compound	space group	case	method	remark	result
individual Au atom on a free-standing graphene membrane with one C vacancy, its 3 undercoordinated neighbours replaced by N	-	-	r2SCAN+rVV10	this method missed its lab check	E_bind at the most favourable binding site, free-atom reference, positive when bound 1.62 eV; E_TS (through-sheet penetration, free atom = 0) 1.98 eV; energy change on moving one Au atom from the bulk to its most stable site 2.19 eV; energy change on moving one Au atom from the bulk to the transition state for crossing the sheet 5.80 eV; energy of the most strongly bound site measured from the adatom state on the pristine sheet -1.12 eV; relative energy of the pass-through transition state (zero: adatom on pristine sheet) 2.49 eV
amorphous InGaZnO4 (cooled at 3 K/ps)	-	O atom (bonded to 1 In, 1 Ga and 2 Zn; 3.06 Å from the defect) at interstitial H (charge +1; as a hydroxyl; nearest metals Ga at 2.5 Å, Zn at 2.7 Å, Zn at 2.7 Å, In at 2.8 Å and Zn at 2.8 Å)	r2SCAN meta-GGA	such values missed their lab check; a learned potential made the glass	NQCC C_Q for ¹⁷O -2.91 MHz; EFG asymmetry parameter η 0.73
adlayer of TaCp on N-terminated ε-TaN(10-11)	-	cell cross-section 1.12 nm^2	rev-vdW-DF2	not checked against measurements	adlayer formation energy per adsorbate at 0.9/nm², with bulk Ta, gaseous CH4 and gaseous H2 as reference states 3.93 eV; adlayer formation energy per adsorbate at 1.8/nm², with bulk Ta, gaseous CH4 and gaseous H2 as reference states 3.91 eV; adlayer formation energy per adsorbate at 2.7/nm², with bulk Ta, gaseous CH4 and gaseous H2 as reference states 3.98 eV; adlayer formation energy per adsorbate at 3.6/nm², with bulk Ta, gaseous CH4 and gaseous H2 as reference states 4.02 eV; adlayer formation energy per adsorbate at 4.5/nm², with bulk Ta, gaseous CH4 and gaseous H2 as reference states 4.63 eV
reaction MoCp2Cl2* + Si* → MoCp2Cl* + SiCl* on Mo(110)	-	-	RPBE//rev-vdW-DF2	this method puts whole depositions too far uphill	reaction energy relative to isolated adsorbed species, without coadsorbate interactions -2.06 eV
Pt3Sb	I4/mmm	r2SCAN structure	r2SCAN + spin-orbit coupling + Boltzmann transport with a constant mean free path	the same calculation in r2SCAN missed its lab check; so anisotropic that a polycrystal's value can lie far from the mean	apparent charge-carrier density from the modulus of the mean Hall constant at 295 K 0.835 ×10²² cm⁻³; Hall mobility μ_H at 295 K per nanometer of mean free path 1.29 cm²/Vs
adsorbate-free Cu(100)	-	surface Cu atom (bonded to 8 Cu, and to 2 C of the adsorbate; 0.1 Å above the adsorbate-free surface's top heavy atom; one of 2 alike) beside intact adsorbed pyridine, coverage = 0.99/nm2	r2SCAN+rVV10	-	min. Cu-Cu bond distance 2.49 Å; largest bond length d(Cu–Cu) 2.67 Å; shortest Cu–C bond length to the adsorbate 2.23 Å; length of the longest copper–carbon bond to the adsorbed species 2.29 Å
adsorbed N2O on a bare α-Al2O3 (0001) surface	-	0.73 intact molecules per nm²	rev-vdW-DF2//r2SCAN+rVV10	-	adsorption energy (negative if bound) -0.58 eV
wurtzite AlN	P63mc	B substitutional on Al adjacent to an O substitutional on N, charge -1, atom: O with 3 Al at 1.81 to 1.83 Å, part of the defect	PBEsol ΔSCF on r2SCAN geometries	such values missed their lab check	O 1s core-level binding energy shift relative to substitutional O on the N site in charge state +1 -2.05 eV
wurtzite GaN	-	Mo at an interstitial site, charge-state-specific ground-state geometry	DD-r2SCAN	not checked against measurements	lowest eigenvalue of the elastic dipole tensor in charge state +1, with the Fermi level at the VBM (positive for lattice expansion) 15.4 eV; P_2 (principal elastic dipole components ordered P_1 ≤ P_2 ≤ P_3, positive = expansive), q = +1, E_F = E_VBM 26.4 eV; largest principal value of the elastic dipole tensor in charge state +1 with the Fermi level at the VBM (positive for lattice expansion) 26.4 eV
hydroxylated m-ZrO2(-111) surface (4.5 bridging OH/nm²)	-	reaction Mo(C6H6)2 → Mo(C6H6)* + C6H6, simulation cell cross-section 1.33 nm²	HSE06-D3(BJ)//r2SCAN+rVV10	r2SCAN+rVV10 missed its lab check on barriers; a lower path may exist; from a constrained structure, not a true saddle	reaction barrier from the adsorbed state 2.20 eV
HexSH adsorbed on Si(100)-(2×1), with one H on each dimer atom	-	0.85 intact molecules per nm²	rev-vdW-DF2//r2SCAN+rVV10	not checked against measurements	adsorption energy (negative if bound) -0.44 eV
amorphous In-Ga-Zn oxide (In:Ga:Zn = 3:1:2)	-	O atom (of those within 4 Å) whose 1s level changes most at an O vacancy (charge +2)	HSE06 on r2SCAN geometries	such values missed their lab check; a learned potential made the glass; some sites include a lasting rearrangement of the glass	21-site mean of the magnitude of C_Q = eQV_zz/h for O-17 3.90 MHz; smallest absolute ¹⁷O NQCC (C_Q) of 21 oxygen sites 2.09 MHz; max abs(C_Q) of ¹⁷O over 21 sites 6.38 MHz; 1σ variation over 21 sites in the unsigned ¹⁷O NMR quadrupolar coupling C_Q 1.34 MHz; size of the quadrupole coupling C_Q of ¹⁷O (mean over the 3 sites where it's bonded to 2 In, 1 Ga and 1 Zn) 3.33 MHz; ¹⁷O C_Q magnitude (mean of the 3 sites with 2 In and 2 Zn neighbors) 2.83 MHz